DFT results

otherwise clean Si(001)-2×1, with its top layer of Ge, reaction SiHCl* → SiCl* + H* (decomposition of an adsorbed fragment; the group's H moves to a surface Ge atom that is bonded to its site) bridging neighbouring atoms of two dimers in one row (Ge and Ge), 2.36 nm² cell by r2SCAN+rVV10 (remark: not checked against measurements; the reference surface relaxed to a lower form) → ΔE<sub>rxn</sub> 0.16 eV, reaction energy into the product at the optimal site identified -0.24 eV
Si–O bond cleavage in SiF<sub>3</sub>-OZr(OH)<sub>3</sub> (zirconium silicate cluster model) by HF<sub>2</sub>⁻ in aqueous solution, 3 extra explicit H2O, [etchant] = 1 M, associative pathway by LC-ωPBE-D3(BJ)/SMD//B3LYP-D4 (remark: this method missed its lab check; the change with temperature is unreliable; the metal has fewer neighbors than in many solids, so may react far more easily than its film; the metal may hold too few waters; forms with a further bridge, which can be much lower, were left out) → log10(k<sub>Eyring</sub>/s⁻¹) per bond at 80 °C with 1 mol/L etchant 4.3